Simulation summary

Calculations on tetragonal Ni4PdAl5 (space group P4/mmm, tetragonal) with DFT-r2SCAN yield a unscreened plasma energy of free electrons of 6.90 eV, a least unscreened plasma energy over polarisations of 6.33 eV, a lowest plasmon of 17.92 eV, a plasmonic quality −ε1/ε2 at 633 nm of 0.03, a sunlight absorbed by an opaque piece of 36 % and a daylight through a 10 nm film of 47 %. Calculations on NiPdCu2 (space group P4/mmm) with DFT-r2SCAN yield a unscreened plasma energy of free electrons of 4.91 eV, a least unscreened plasma energy over polarisations of 4.35 eV, a plasmonic quality −ε1/ε2 at 633 nm of 0.60, a sunlight absorbed by an opaque piece of 31 %, a daylight through a 10 nm film of 25 % and a width of hyperbolic range of 0.00 eV. With DFT-r2SCAN, we obtain for Au3Ga2Bi (space group Pmmn) a unscreened plasma energy of free electrons of 5.39 eV, a least unscreened plasma energy over polarisations of 4.42 eV, a lowest plasmon of 10.51 eV, a plasmonic quality −ε1/ε2 at 633 nm of 0.47, a sunlight absorbed by an opaque piece of 28 % and a daylight through a 10 nm film of 15 %. With r²SCAN+rVV10, we obtain for monoclinic MnTaS4 (space group C2/m, monoclinic) a unscreened plasma energy of free electrons of 2.43 eV, a least unscreened plasma energy over polarisations of 1.18 eV, a lowest plasmon of 1.12 eV, a width of clear window above plasmon of 0.00 eV, a sunlight absorbed by an opaque piece of 63 % and a daylight through a 10 nm film of 38 %. With DFT-r2SCAN, we obtain for hexagonal BaAg4Al (space group P-6m2, hexagonal) a unscreened plasma energy of free electrons of 5.30 eV, a least unscreened plasma energy over polarisations of 4.05 eV, a lowest plasmon of 3.74 eV, a width of clear window above plasmon of 0.00 eV, a plasmonic quality −ε1/ε2 at 633 nm of 1.4 and a sunlight absorbed by an opaque piece of 29 %. With DFT-r2SCAN, we obtain for monoclinic YPd8In2 (space group C2/m, monoclinic) a unscreened plasma energy of free electrons of 4.01 eV, a least unscreened plasma energy over polarisations of 3.69 eV, a plasmonic quality −ε1/ε2 at 633 nm of 0.26, a sunlight absorbed by an opaque piece of 38 %, a daylight through a 10 nm film of 27 % and a width of hyperbolic range of 0.00 eV. Calculations on hexagonal Pd2AgAu3In3 (space group P-62m, hexagonal) with DFT-r2SCAN yield a unscreened plasma energy of free electrons of 6.51 eV, a least unscreened plasma energy over polarisations of 6.12 eV, a plasmonic quality −ε1/ε2 at 633 nm of 1.4, a sunlight absorbed by an opaque piece of 26 %, a daylight through a 10 nm film of 40 % and a width of hyperbolic range of 0.00 eV. With DFT-r2SCAN, we obtain for ScHf3Zr2N6 (space group C2/m) a unscreened plasma energy of free electrons of 5.91 eV, a least unscreened plasma energy over polarisations of 4.81 eV, a lowest plasmon of 3.06 eV, a width of clear window above plasmon of 0.00 eV, a plasmonic quality −ε1/ε2 at 633 nm of 4.7 and a sunlight absorbed by an opaque piece of 17 %. With DFT-r2SCAN, we obtain for Y2MgPd2 (space group Immm) a unscreened plasma energy of free electrons of 4.12 eV, a least unscreened plasma energy over polarisations of 3.14 eV, a lowest plasmon of 11.35 eV, a plasmonic quality −ε1/ε2 at 633 nm of 0.59, a sunlight absorbed by an opaque piece of 39 % and a daylight through a 10 nm film of 40 %. With r²SCAN+rVV10, we obtain for monoclinic Y4BiSb2As (space group P2/m, monoclinic) a unscreened plasma energy of free electrons of 1.96 eV, a least unscreened plasma energy over polarisations of 1.85 eV, a lowest plasmon of 15.31 eV, a sunlight absorbed by an opaque piece of 61 %, a daylight through a 10 nm film of 37 % and a width of hyperbolic range of 0.00 eV. Calculations on tetragonal Ir2CrGa (space group P4/mmm, tetragonal) with DFT-r2SCAN yield a unscreened plasma energy of free electrons of 4.45 eV, a least unscreened plasma energy over polarisations of 3.93 eV, a lowest plasmon of 16.29 eV, a sunlight absorbed by an opaque piece of 40 %, a daylight through a 10 nm film of 20 % and a width of hyperbolic range of 0.00 eV. Calculations on tetragonal Sc4Mg3Hf (space group P4/mmm, tetragonal) with DFT-r2SCAN yield a unscreened plasma energy of free electrons of 3.12 eV, a least unscreened plasma energy over polarisations of 1.72 eV, a lowest plasmon of 12.84 eV, a plasmonic quality −ε1/ε2 at 633 nm of 0.41, a sunlight absorbed by an opaque piece of 40 % and a daylight through a 10 nm film of 32 %. With DFT-r2SCAN, we obtain for tetragonal AgZn6Al (space group P4/mmm, tetragonal) a unscreened plasma energy of free electrons of 8.36 eV, a least unscreened plasma energy over polarisations of 8.01 eV, a lowest plasmon of 12.15 eV, a plasmonic quality −ε1/ε2 at 633 nm of 2.9, a sunlight absorbed by an opaque piece of 13 % and a daylight through a 10 nm film of 20 %. With DFT-r2SCAN, we obtain for trigonal PdAu3In3Sn3 (space group P3m1, trigonal) a unscreened plasma energy of free electrons of 6.06 eV, a least unscreened plasma energy over polarisations of 3.96 eV, a lowest plasmon of 12.24 eV, a plasmonic quality −ε1/ε2 at 633 nm of 0.67, a sunlight absorbed by an opaque piece of 25 % and a daylight through a 10 nm film of 17 %. Calculations on cubic GdPd3 (space group Pm-3m, cubic) with DFT-r2SCAN yield a unscreened plasma energy of free electrons of 4.53 eV, a lowest plasmon of 1.01 eV, a width of clear window above plasmon of 0.15 eV, a sunlight absorbed by an opaque piece of 52 %, a daylight through a 10 nm film of 24 % and a mean interband ε2 from 800 to 2500 nm of 3.5. With r²SCAN+rVV10, we obtain for tetragonal Ga2SnSb (space group I-42d, tetragonal) a unscreened plasma energy of free electrons of 4.26 eV, a least unscreened plasma energy over polarisations of 4.09 eV, a lowest plasmon of 13.93 eV, a sunlight absorbed by an opaque piece of 54 %, a daylight through a 10 nm film of 51 % and a width of hyperbolic range of 0.00 eV.